Calculations on ordered Hf$_{0.5}$Zr$_{0.5}$O$_{2}$ (space group P-4m2) (+2.4% (001) biaxial strain) with GW (G₀W₀@PBE) yield a calculated smallest direct gap of 5.410 eV.
With LDA, we obtain for ZrNbF6 (space group Fm-3m) (remark: doubtful: a missing or small moment may come from starting with too little spin, or none) a density of states within about 0.2 eV of the Fermi level of 1.081 states/eV per atom.
Calculations on Fe$_{2}$Pd$_{8}$Ga (space group C2/m) with r2SCAN yield a density of states within about 0.4 eV of the Fermi level of 0.585 states/eV per atom, a spin polarisation near the Fermi level of -45.71 % and a largest spin moment on one atom of 3.380 μB.
With LDA, we obtain for CsRbSn2O3 (space group R-3m) (+2.4% shear strain between [1-100] and [0001]) (remark: doubtful: the result may have an error that comes from the set-up or the analysis) a mean electron mass of 0.23 electron masses.